Calculated properties

With DFT (PBEsol), we obtain for layered hexagonal GaN alloyed with Li and Si (8.33% and 16.7% of the cation sublattice, respectively), flat layers imposed (σ = 0, single SQS configuration, Ga36Si8Li4N48) (remark: not checked against measurements) an a-axis length of 3.283 Å and a lattice constant c of 4.571 Å.